Computed values

Al4PAsSb2 (P-4m2); PBEsol; ΔEf: -0.26 eV/atom
potassium sodium gold sulfide KNaAu2S2 (Amm2); HSE06; ΔEf: -0.75 eV/atom
GaB2As2Sb (P3m1); LDA; ΔEf: 0.13 eV/atom
ordered SrGa0.5Al0.5 (R3m); r2SCAN-L (remark: doubtful: it includes the strain energy of another functional's geometry); ΔEf: -0.37 eV/atom
Sc-Rh-Ga-Al compound ScRhGaAl4 (P4/mmm); revTPSS; ΔEf: -0.61 eV/atom
ordered Zn0.75Cd0.25As2 (P-3m1); HSE06; ΔEf: 0.12 eV/atom
iron aluminum germanide Fe2AlGe (P4/mmm); PBEsol; ΔEf: -0.30 eV/atom
nadorite (PbSbO2Cl); BEEF-vdW; ΔEf: -1.42 eV/atom
MoAu (Pmmn); rMS-RPBEl; ΔEf: 0.16 eV/atom
LiF2H (P63/mmc); r2SCAN; ΔEf: -2.46 eV/atom [experiment: LiF2H (R-3m): formation enthalpy -945.3 kJ/mol (298 K)]
L12-ordered Ni3Co; SevenNet-0 (machine-learned potential); ΔEf: 0.04 eV/atom
TeSe3O8 (Pm); LDA (remark: doubtful: it includes the strain energy of another functional's geometry); ΔEf: -0.99 eV/atom
Ba2SiGeO6 (P21); vdW-DF2; ΔEf: -2.87 eV/atom
Y2B2O4SeS (Cm); HSE06; ΔEf: -2.68 eV/atom
MnFe2Co3Si6 (C2/m); PBEsol; ΔEf: -0.57 eV/atom
Ta2Mo2CN3 (Pm); r2SCAN; ΔEf: -0.82 eV/atom
ordered MgS0.8Te0.2 (R3m); HSE06; ΔEf: -1.43 eV/atom
lanthanum aluminum sulfide La3AlS (Pm-3m); HSE06; ΔEf: -0.92 eV/atom
Cd4Hg2Se2Te3S (C2); PBEsol (remark: doubtful: it relaxed to a cell whose proportions differ from the given one's by over 8%); ΔEf: -0.35 eV/atom
Pd-Rh-Co compound PdRhCo3 (Cmmm); BEEF-vdW (remark: doubtful: it includes the strain energy of another functional's geometry); ΔEf: 0.10 eV/atom
CaTiSnO5 (C2/c); r2SCAN+D3(BJ)-ATM; ΔEf: -2.71 eV/atom
Pb6SiO8 (F-43m); LDA (remark: doubtful: it includes the strain energy of another functional's geometry); ΔEf: -1.67 eV/atom
Ba-Rh-Ir-Al compound BaRhIrAl2 (I-4m2); SG4; ΔEf: -0.54 eV/atom
Hf-Pt-Al compound Hf2Pt3Al (R-3m); r2SCAN; ΔEf: -1.01 eV/atom